First-principles data

DD-RSH-CAM predicts that a C_Al center in ordered Ga0.75Al0.25P (P-43m) (alloy with ordered site occupancies) has a d_min(C–P), q = +1 of 1.97 Å, a carbon displacement from the lattice site in the +1 charge state of 0.02 Å, a d_min(C–P), q = -1 of 1.82 Å and a carbon displacement from the lattice site in the -1 charge state of 0.78 Å. r2SCAN meta-GGA predicts that a C_i center in ordered In0.5Al0.5P (P-4m2) has a d_min(C–P), q = +2 of 1.75 Å, a d_min(C–P), q = +1 of 1.78 Å and a d_min(C–P), q = -1 of 1.78 Å.